Calculated properties

* O vacancy with added 2 F near the interface of HfO2/SiO2 on Si(001), 0.1 Å into the amorphous SiO2 from interface 1, the upper (001) face of Si against SiO2: HSE06 (remark: one site in one model; not checked against measurements) binding energy (positive if bound) relative to 2 separate atoms of interstitial F 6.5 Å into the Si (Fermi level at the VBM of Si) 2.79 eV, binding energy (positive if bound) relative to 2 separate atoms of interstitial F 6.5 Å into the Si (Fermi level at mid-gap of Si) 3.92 eV, binding energy (positive if bound) relative to 2 separate atoms of interstitial F 6.5 Å into the Si (Fermi level at the CBM of Si) 3.99 eV